We ran r2SCAN on Pd8GaSn2 (space group Immm) and found that its 4d-projected electron count per Pd site in the occupied bands is 9.4, its Pd 4d-band center vs. EF (occupied states) is -2.89 eV, its 4s-projected electron count per Ga site in the occupied bands is 1.2, its Ga 4s-band center vs. EF (occupied states) is -7.03 eV, its 4p-projected electron count per Ga site in the occupied bands is 2.1 and its Ga 4p-band center vs. EF (occupied states) is -3.53 eV.
We ran r2SCAN on LaPtZn2Si (space group Imm2) and found that its 3d-projected electron count per Zn site in the occupied bands is 9.9, its Zn 3d-band center vs. EF (occupied states) is -7.42 eV, its 3p-projected electron count per Si site in the occupied bands is 3.4 and its Si 3p-band center vs. EF (occupied states) is -3.15 eV.
We ran r2SCAN on Ra2CePtO6 (space group Fm-3m) and found that its 5d-projected electron count per Ce site in the occupied bands is 1.7, its occupied Ce 5d band center relative to the valence band maximum is -3.51 eV, its 4f-projected electron count per Ce site in the occupied bands is 1.0, its occupied Ce 4f band center relative to the valence band maximum is -1.91 eV, its 5d-projected electron count per Pt site in the occupied bands is 7.6 and its occupied Pt 5d band center relative to the valence band maximum is -3.55 eV.
When Mn2Ni (space group Pnma) is calculated with r2SCAN, the 3d-projected electron count per Mn site in the occupied bands is 5.6, the Mn 3d-band center vs. EF (occupied states) is -3.17 eV, the 3d-projected electron count per Ni site in the occupied bands is 8.9 and the Ni 3d-band center vs. EF (occupied states) is -2.12 eV.
When lithium iron(III) pyrophosphate (space group C2) is calculated with r2SCAN+U, the 3d-projected electron count per Fe site in the occupied bands is 5.6, the occupied Fe 3d band center relative to the valence band maximum is -5.66 eV, the 3p-projected electron count per P site in the occupied bands is 1.1, the occupied P 3p band center relative to the valence band maximum is -5.44 eV, the 2p-projected electron count per O site in the occupied bands is 5.1 and the occupied O 2p band center relative to the valence band maximum is -2.95 eV.
We ran r2SCAN on CaMgPtIn (space group Cmc21) and found that its 5d-projected electron count per Pt site in the occupied bands is 9.3, its Pt 5d-band center vs. EF (occupied states) is -3.26 eV, its 5s-projected electron count per In site in the occupied bands is 1.5, its In 5s-band center vs. EF (occupied states) is -5.71 eV, its 5p-projected electron count per In site in the occupied bands is 3.0 and its In 5p-band center vs. EF (occupied states) is -2.38 eV.
We ran r2SCAN+rVV10 on InPTe4 (space group P-42c) and found that its 5s-projected electron count per In site in the occupied bands is 1.1, its occupied In 5s band center relative to the valence band maximum is -5.71 eV, its 5p-projected electron count per In site in the occupied bands is 1.8, its occupied In 5p band center relative to the valence band maximum is -4.70 eV, its 3p-projected electron count per P site in the occupied bands is 3.3 and its occupied P 3p band center relative to the valence band maximum is -4.84 eV.
When wurtz-kesterite Li2ZnSnS4 is calculated with r2SCAN, the 3d-projected electron count per Zn site in the occupied bands is 10, the occupied Zn 3d band center relative to the valence band maximum is -5.63 eV, the 5s-projected electron count per Sn site in the occupied bands is 1.1, the occupied Sn 5s band center relative to the valence band maximum is -7.93 eV, the 5p-projected electron count per Sn site in the occupied bands is 2.0 and the 3p-projected electron count per S site in the occupied bands is 5.0.
We ran r2SCAN on rhombohedral β-copper(I) thiocyanate and found that its 3d-projected electron count per Cu site in the occupied bands is 9.7, its occupied Cu 3d band center relative to the valence band maximum is -2.05 eV, its 2p-projected electron count per C site in the occupied bands is 2.2, its occupied C 2p band center relative to the valence band maximum is -5.88 eV, its 2p-projected electron count per N site in the occupied bands is 3.7 and its occupied N 2p band center relative to the valence band maximum is -5.78 eV.
When AuTe2Cl (space group Cmcm) is calculated with r2SCAN+rVV10, the 3p-projected electron count per Cl site in the occupied bands is 5.6 and the Cl 3p-band center vs. EF (occupied states) is -2.85 eV.
When Ba3Pd3Ga8 (space group Immm) is calculated with r2SCAN, the 4p-projected electron count per Ga site in the occupied bands is 2.3 and the Ga 4p-band center vs. EF (occupied states) is -2.91 eV.
We ran r2SCAN on Sc3Cu4Ge2 (space group P-62m) and found that its 4p-projected electron count per Ge site in the occupied bands is 3.5 and its Ge 4p-band center vs. EF (occupied states) is -2.66 eV.